Calculated properties

Crystal	Space group	Case	Functional	Remark	Result
cubic magnesium monoxide	Fm-3m	Re_Mg, in its lowest form at each charge	DD-r2SCAN	not checked against measurements	(+1/+2) double donor level above the valence band 4.69 eV; pressure derivative of the (+2/+1) level position above the valence-band maximum -13 meV/GPa; pressure coefficient of EC − ε(+2/+1) 78 meV/GPa
cubic Zn4SeS3	P-43m	H_i, an ordered alloy	G₀W₀@r2SCAN + r2SCAN relaxation energies	a lower state may be missing; the host's gap may be too narrow; not converged with the cell's size; not checked against measurements	(−1/+1) transition level above the valence band 2.15 eV